Simulation summary

According to G0W0@ωB97X-D3(BJ)//ωB97X-D3(BJ), gaseous Zn(iPr) (name: isopropylzinc) (remark: not checked against measurements) has a binding energy of occupied level 13 (counted from the highest, with levels of like energy grouped) of 19.0 eV, a binding energy of occupied level 14 (counted from the highest, with levels of like energy grouped) of 22.3 eV and a binding energy of occupied level 15 (counted from the highest, with levels of like energy grouped) of 24.6 eV.

According to G0W0@ωB97X-D3(BJ)//ωB97X-D3(BJ), gaseous Sc(allyl)3 (name: tris(allyl)scandium) (remark: not checked against measurements) has a binding energy of occupied level 13 (counted from the highest, with levels of like energy grouped) of 37.5 eV.

According to G0W0@ωB97X-D3(BJ)//ωB97X-D3(BJ), gaseous V(NtBu)H3 (name: (tert-butylimido)trihydridovanadium) (remark: not checked against measurements) has a binding energy of occupied level 13 (counted from the highest, with levels of like energy grouped) of 27.2 eV.

According to G0W0@ωB97X-D3(BJ)//ωB97X-D3(BJ), gaseous Nb(NtBu)(OH) (name: (tert-butylimido)(hydroxo)niobium) (remark: not checked against measurements; a ground state's spin is unsure) has a binding energy of occupied level 13 (counted from the highest, with levels of like energy grouped) of 15.0 eV, a binding energy of occupied level 14 (counted from the highest, with levels of like energy grouped) of 16.4 eV, a binding energy of occupied level 15 (counted from the highest, with levels of like energy grouped) of 17.4 eV, a binding energy of occupied level 16 (counted from the highest, with levels of like energy grouped) of 22.1 eV, a binding energy of occupied level 17 (counted from the highest, with levels of like energy grouped) of 22.3 eV and a binding energy of occupied level 18 (counted from the highest, with levels of like energy grouped) of 26.3 eV.